1. monoclinic HfO<sub>2</sub> [P2<sub>1</sub>/c], N at the O position adjacent to a H interstitial, charge +1, spin 1/2, on the O site with 3 Hf at a mean 2.08 Å, about C1 symmetry, nucleus: Hf with 6 O at 2.03 to 2.21 Å and 1 N at 2.50 Å, 2.5 Å from the atom with the most spin: DD-PBE0 on HSE06 geometries (remark: this charge is never the stable one; the isotropic part lacks core polarization) A<sub>iso</sub>(¹⁷⁷Hf) 4.69 MHz, dipolar ¹⁷⁷Hf hyperfine coupling constant T (A∥ = a<sub>iso</sub> + 2T) 5.91 MHz